[r²SCAN] scheelite CaWO4: ε∞ = 3.60, ionic dielectric constant = 6.73, real part of the refractive index = 1.90, double refraction = 0.012, electronic zero-frequency reflectivity R(0) = 0.096, αel = 8.65 Å³ per formula unit [experiment: electronic permittivity 3.4 (in the basal plane), refractive index 1.92 (tetragonal, anisotropic), size of the birefringence 0.017 (scheelite, single crystal, natural gem mineral)]
[r²SCAN] BaIn2ZrF8 (P2/m, #10) (remark: has imaginary modes): ε∞ = 2.98, real part of the refractive index = 1.73, double refraction = 0.085, electronic zero-frequency reflectivity R(0) = 0.071, αel = 21.4 Å³ per formula unit, wavenumber of the highest-lying longitudinal polar phonon = 557 1/cm
[r²SCAN+U and HSE06] BaVMoO6 (C2, #5) (remark: has imaginary modes): ε∞ = 4.39, real part of the refractive index = 2.10, double refraction = 0.413, electronic zero-frequency reflectivity R(0) = 0.125, αel = 16.6 Å³ per formula unit, wavenumber of the highest-lying longitudinal polar phonon = 801 1/cm
[HSE06] Mg2ScWO6 (P1, #1): ε∞ = 4.14, real part of the refractive index = 2.04, double refraction = 0.053, electronic zero-frequency reflectivity R(0) = 0.116, αel = 13.4 Å³ per formula unit
[r²SCAN] Rb2Pd3S4 (Fmmm): ε∞ = 5.94, ionic dielectric constant = 3.69, real part of the refractive index = 2.44, double refraction = 0.519, electronic zero-frequency reflectivity R(0) = 0.175, αel = 33.4 Å³ per formula unit
[HSE06] AgS2O7 (P-1): ε∞ = 3.30, real part of the refractive index = 1.82, double refraction = 0.494, electronic zero-frequency reflectivity R(0) = 0.084, αel = 15.8 Å³ per formula unit
[r²SCAN] Cu2CdGeSe3S (Cm, #8): ε∞ = 10.8, ionic dielectric constant = 2.81, real part of the refractive index = 3.29, double refraction = 0.207, electronic zero-frequency reflectivity R(0) = 0.285, αel = 32.5 Å³ per formula unit
[HSE06] CaLaPTe (R3m, #160): ε∞ = 8.01, real part of the refractive index = 2.83, double refraction = 0.125, electronic zero-frequency reflectivity R(0) = 0.228, αel = 19.9 Å³ per formula unit